DFT results

transition-state theory on r²SCAN+rVV10 gives the reaction N-H* + MoO2Cl2 → N-MoO2Cl* + HCl at a full inhibitor layer of benzenethiol (bound by PhSH + NH2* → C6H5S* + NH3; 3.4 per nm²) on amorphous Si3N4 with 4.3 NH2 and 4.3 NH per nm² (1.16 nm² cell, gas at 10 Pa) (remark: not checked against measurements; its edge-sharing tetrahedra may be unusually reactive; one patch of a glass that a learned potential made; the slab has a lower form; with estimated vibrations) a lg(r_net / s⁻¹) per site, competing pathways excluded, T = 250 °C of -7.8, a lg(r_net / s⁻¹) per site, competing pathways excluded, T = 400 °C of -6.2 and a lg(r_net / s⁻¹) per site, competing pathways excluded, T = 550 °C of -5.1.